low-density a-InGaZnO4 (ρ = 4.75 g/cm³), O atom (of a hydroxyl; neighbours Zn at 1.91 Å (which has 4 O), In at 2.26 Å (4 O); H at 0.977 Å; 0.98 Å from the defect) at interstitial H (charge -1; as a hydroxyl; nearest metals Zn at 2.3 Å, Ga at 2.3 Å, In at 2.6 Å, In at 2.8 Å and In at 2.8 Å); r2SCAN meta-GGA (remark: such values missed their lab check; a learned potential made the glass; it may ionize in a larger cell; metals trap two of the electrons, and in HSE06 such forms are almost never as stable as charge +1; includes a lasting rearrangement of the glass); ¹⁷O quadrupolar coupling constant C_Q -5.27 MHz; quadrupolar asymmetry parameter ηQ 0.84